First-principles data

crystal & space group & system & method & result \\
\hline
Sb4SSeTe4 & #8 & - & PET-MAD-S 1.6+D3(BJ) (machine-learned potential) & lowest optical phonon at the zone centre (negative if imaginary) 35.08 cm⁻¹ \\
(100) Cd2PbS3 surface & #44 & 4.2 Å film & HSE06@PBE & electron affinity 2.78 eV \\
WCrN2 & #164 & - & DFT (r2SCAN) & volume 9.1 Å³ per atom \\
TaAlSr4O8 & #12 & N_O defect (next to 1 Ta), 6.25% N & DFT-PBEsol & net spin moment of the cell 1 μB; largest spin moment on one atom 0.830 μB \\